* SnNi2Sb in P-6m2, #187: MACE-MPA-0 (machine-learned potential) enthalpy of formation -0.3 eV per atom
* Ga5PAs2Sb2 in Cm, #8: PBEsol enthalpy of formation -0.2 eV per atom